Simulation summary

gas-phase reaction SiCl2(CO) → SiCl2 + CO
functional: CCSD(T)//PBE0-D3(BJ)
remark: not checked against measurements
bond-breaking enthalpy at 298 K: -9.8 kJ mol⁻¹